Computed values

CuP2Sc [Fmm2, orthorhombic]
functional: DFT-r2SCAN
nearest neighbours (P–P): 2.24 Å
nearest neighbours (Cu–P): 2.38 Å
nearest neighbours (Sc–P): 2.71 Å

MgZr3Fe8 [R3m]
functional: DFT-r2SCAN
nearest neighbours (Fe–Fe): 2.48 Å
nearest neighbours (Zr–Fe): 2.89 Å
nearest neighbours (Mg–Fe): 2.90 Å

AlAu3Ba2Ge4 [P-4m2, tetragonal]
functional: DFT-r2SCAN
nearest neighbours (Au–Ge): 2.65 Å
nearest neighbours (Al–Ge): 2.70 Å
nearest neighbours (Ba–Ge): 3.47 Å

Ag3In5La2 [Cmc2_1, orthorhombic]
functional: DFT-r2SCAN
nearest neighbours (Ag–In): 2.80 Å
nearest neighbours (La–Ag): 3.25 Å

As4NiPd3TiZr2 [Pm, monoclinic]
functional: DFT-r2SCAN
nearest neighbours (Ni–As): 2.37 Å
nearest neighbours (Pd–As): 2.46 Å
nearest neighbours (Zr–As): 2.60 Å
nearest neighbours (Ti–As): 2.66 Å

Ca3CeTi4O12 [Pm]
functional: r2SCAN+U
nearest neighbours (Ti–O): 1.94 Å
nearest neighbours (Ca–O): 2.35 Å
nearest neighbours (Ce–O): 2.39 Å

IrNb6Ni [Pm-3, cubic]
functional: DFT-r2SCAN
nearest neighbours (Nb–Nb): 2.55 Å
nearest neighbours (Nb–Ir): 2.86 Å
nearest neighbours (Nb–Ni): 2.86 Å

Ti4CAs2N [P-3m1]
functional: DFT-r2SCAN
nearest neighbours (Ti–N): 2.14 Å
nearest neighbours (Ti–C): 2.17 Å
nearest neighbours (Ti–As): 2.59 Å

Ga2Ti3Zn2 [Cmmm, orthorhombic]
functional: DFT-r2SCAN
nearest neighbours (Zn–Zn): 2.40 Å
nearest neighbours (Zn–Ga): 2.56 Å
nearest neighbours (Ti–Ti): 2.76 Å

Al3Hf2Nb2 [P6/mmm, hexagonal]
functional: DFT-r2SCAN
nearest neighbours (Nb–Nb): 2.42 Å
nearest neighbours (Al–Al): 2.63 Å
nearest neighbours (Hf–Al): 3.01 Å

B6Pr2Re3 [C2/c, monoclinic]
functional: DFT-r2SCAN
nearest neighbours (B–B): 1.81 Å
nearest neighbours (Re–B): 2.12 Å
nearest neighbours (Pr–B): 2.76 Å

CdK4O3 [Cc, monoclinic]
functional: DFT-r2SCAN
nearest neighbours (Cd–O): 2.10 Å
nearest neighbours (K–O): 2.54 Å

Ca2Ge2Pd5 [P4/mmm, tetragonal]
functional: DFT-r2SCAN
nearest neighbours (Pd–Ge): 2.44 Å
nearest neighbours (Ca–Pd): 2.93 Å
nearest neighbours (Pd–Pd): 2.93 Å
nearest neighbours (Ca–Ge): 3.25 Å

Cs4P2PdS8 [P-1, triclinic]
functional: r2SCAN+rVV10
nearest neighbours (P–S): 2.00 Å
nearest neighbours (Pd–S): 2.34 Å
nearest neighbours (Cs–S): 3.46 Å

HfMn3P2 [C2/m]
functional: DFT-r2SCAN
nearest neighbours (Mn–P): 2.21 Å
nearest neighbours (Hf–P): 2.71 Å

Ni3Bi2S2 [R-3m]
functional: DFT-r2SCAN
nearest neighbours (Ni–S): 2.16 Å
nearest neighbours (Ni–Bi): 2.73 Å

CoF5La [C2/c, monoclinic]
functional: r2SCAN+U
nearest neighbours (Co–F): 1.98 Å
nearest neighbours (La–F): 2.29 Å

CuIn3Mg6 [P2_1/m, monoclinic]
functional: DFT-r2SCAN
nearest neighbours (Cu–In): 2.60 Å
nearest neighbours (Mg–Cu): 2.65 Å
nearest neighbours (Mg–In): 2.92 Å
nearest neighbours (Mg–Mg): 3.01 Å

Ge2In3IrSr3 [P-62m, hexagonal]
functional: DFT-r2SCAN
nearest neighbours (Ir–In): 2.91 Å
nearest neighbours (In–Ge): 2.94 Å
nearest neighbours (Sr–Ir): 3.11 Å

La4Ni2Ru [I-42d, tetragonal]
functional: DFT-r2SCAN
nearest neighbours (La–Ru): 2.76 Å
nearest neighbours (La–Ni): 2.80 Å

Ag3F8Se [C222, orthorhombic]
functional: DFT-r2SCAN
nearest neighbours (Se–F): 1.93 Å
nearest neighbours (Ag–F): 2.14 Å

Ca6Mg5Sr [Cmmm, orthorhombic]
functional: DFT-r2SCAN
nearest neighbours (Ca–Mg): 3.36 Å
nearest neighbours (Sr–Ca): 3.67 Å

BiMnSn2Te5 [P21]
functional: r2SCAN+rVV10
nearest neighbours (Mn–Te): 2.68 Å
nearest neighbours (Bi–Te): 2.91 Å
nearest neighbours (Sn–Te): 2.93 Å

CSY2 [P6_3/mmc, hexagonal]
functional: DFT-r2SCAN
nearest neighbours (Y–C): 2.53 Å
nearest neighbours (Y–S): 2.85 Å

SmTl [P4/mmm, tetragonal]
functional: DFT-r2SCAN
nearest neighbours (Sm–Tl): 3.35 Å

S2Se2Y3 [C2/m, monoclinic]
functional: r2SCAN+rVV10
nearest neighbours (Y–S): 2.68 Å
nearest neighbours (Y–Se): 2.86 Å

Nb3VC2P2 [P3m1]
functional: DFT-r2SCAN
nearest neighbours (V–C): 2.12 Å
nearest neighbours (Nb–C): 2.21 Å
nearest neighbours (V–P): 2.46 Å
nearest neighbours (Nb–P): 2.56 Å

K3Pu2Cl8 [Cmmm]
functional: r2SCAN+rVV10
nearest neighbours (Pu–Cl): 2.88 Å
nearest neighbours (K–Cl): 3.04 Å

Ni2RuSe4 [P-1, triclinic]
functional: DFT-r2SCAN
nearest neighbours (Ni–Se): 2.34 Å
nearest neighbours (Ru–Se): 2.48 Å

O3-FeLiO2
functional: r2SCAN+U
nearest neighbours (Fe–O): 2.04 Å
nearest neighbours (Li–O): 2.15 Å

AlMn [I4_1/amd, tetragonal]
functional: DFT-r2SCAN
nearest neighbours (Mn–Al): 2.60 Å

Au4MnZn2 [I4/mmm, tetragonal]
functional: DFT-r2SCAN
nearest neighbours (Au–Zn): 2.73 Å
nearest neighbours (Mn–Au): 2.73 Å